{"compound": "gold gallium sulfide AuGaS2", "space_group": "Cc, No. 9", "method": "DFT-r2SCAN", "specific heat at constant volume at 298 K [J/(g K)]": 0.273}
{"compound": "ordered Sc0.5Al0.5N", "space_group": "Pmc2_1, No. 26", "method": "DFT-r2SCAN", "VBM shift per unit temperature at 300 K excluding lattice expansion [meV/K]": 0.16, "shift of the valence band top due to zero-point vibrations in a fixed cell [meV]": 140, "VBM renormalization at 300 K without thermal expansion [meV]": 168}
{"compound": "barium oxide BaO", "space_group": "P6_3/mmc, No. 194", "method": "r²SCAN+rVV10", "shortest Ba–O bond length [angstrom]": 2.61}
{"compound": "MgGaAlTe3Se", "space_group": "P1, No. 1", "method": "DFT-r2SCAN", "fixed-lattice dE_CBM/dT at 300 K [meV/K]": -0.24, "CBM ZPR (fixed lattice) [meV]": -38, "phonon-induced CBM shift at T = 300 K in a fixed cell [meV]": -89}